Calculated properties

| formula | symmetry | functional | result |
|---|---|---|---|
| SrCr2PaO8 | I-4m2 | HSE | calculated least direct gap 2.11 eV; calculated band gap with spin-orbit coupling 2.04 eV |
| Ti6RuBi2 | P-62m | r²SCAN | nearest neighbours (Ti–Ru) 2.51 Å; nearest neighbours (Ti–Bi) 2.90 Å |
| β-K2Te2 | - | r²SCAN+rVV10 | field gradient Vzz (Te) 84.5 ×10²¹ V/m²; field gradient's asymmetry (Te) 0.00 |
| rhombohedral AgPt3Ba8 | R-3m, #166 | r²SCAN+rVV10 | energy of formation -0.53 eV/atom |